Calculated properties

| compound | space group | functional | result |
|---|---|---|---|
| orthorhombic CuYS2 | Pnma | DFT-r2SCAN | electron density of states mass 2.7 m_e; effective density of conduction states at 300 K 1.1e+20 per cm³; distance to the next conduction band 0.00 eV; hole mass 1.4 m_e; hole density of states mass 1.3 m_e; effective density of valence states at 300 K 3.7e+19 per cm³ |
| monoclinic CdLaB5O10 | P2_1/c | DFT-r2SCAN | distance to the next valence band 0.00 eV |
| monoclinic Sc4SiPTe2 | P2/m | DFT-r2SCAN | unscreened plasma energy of free electrons 3.22 eV; least unscreened plasma energy over polarisations 2.44 eV; lowest plasmon 16.72 eV; sunlight absorbed by an opaque piece 60 %; daylight through a 10 nm film 39 %; width of hyperbolic range 0.10 eV |
| monoclinic PuPmNa2Te4 | P2/m | r2SCAN+rVV10 | mean electron effective mass 9.90 electron masses |
| monoclinic GaPtBa2 | P2_1/m | DFT-r2SCAN | calculated band gap with spin-orbit coupling 0.00 eV |
| trigonal ScBiSbO6 | P-31c | DFT-r2SCAN | states at Fermi level with spin-orbit coupling 0.29 per eV per atom |
| orthorhombic BiSb3 | Pmm2 | r2SCAN+rVV10 | field gradient Vzz (Bi) 5.21 ×10²¹ V/m²; field gradient's asymmetry (Bi) 0.72; quadrupole coupling size (Bi) 53.1 MHz; highest NQR line (Bi) 8.47 MHz |
| C6H26As2Mn3N8S6 | P-1 | r2SCAN+rVV10 | electrons per atom (filled shells, S 3p) 4.8; band centre from the valence band top (filled shells, S 3p) -2.97 eV |